{"formula": "4H(b)-TaSe2", "experimental value": "a = 3.46, c = 25.18 Å (4H(b))", "xc": "r2SCAN+D3(BJ)", "lattice parameter a [Å]": 3.467, "cell parameter along the c axis [Å]": 25.22}
{"formula": "CoPtNi2Si5", "sg": "P3m1", "xc": "r²SCAN", "lattice parameter a [Å]": 3.732, "cell parameter along the c axis [Å]": 9.921}